Computed values

ordered Mg0.75Cd0.25Te (space group P-43m), Ag(Mg), an ordered alloy
functional: HSE06 hybrid DFT
distance from the Ag atom to its nearest neighbour, Te (charge +1): 2.75 Å
displacement of the Ag atom from the lattice site (charge +1): 0.09 Å